Calculated properties

Within LDA, TaVSSe3 (P3m1, trigonal) (on the lattice of TaSnSSe3) is found to have a N(E) within ~0.2 eV of EF of 0.706 states/eV per atom, a spin polarisation of the electronic states near the Fermi level of 41.51 % and a maximum spin magnetic moment on a single atom of 1.164 μ_B.